Simulation summary

We ran PET-OMat-S (machine-learned potential) on intermetallic RhCo3Pt2 (P-3m1) and found that its incompressibility is 174 GPa.

We ran HSE on a neutral barium-site vacancy (VBa) (18-fold site) in intermetallic Ba3Hg10In (C2/m) (pure-element reservoirs, 28-atom supercell) (remark: doubtful: it includes the strain energy of another functional's geometry) and found that its E_f is 2.39 eV.